Simulation summary

Pb2CuI5 (P3m1) by r2SCAN+rVV10 => density 6.10 g/cm³, energy above competing phases 36 meV/atom, cohesive energy 2.76 eV/atom